- SrBi2Te4 (R-3m, no. 166): r2SCAN+rVV10 volume 36 Å³ per atom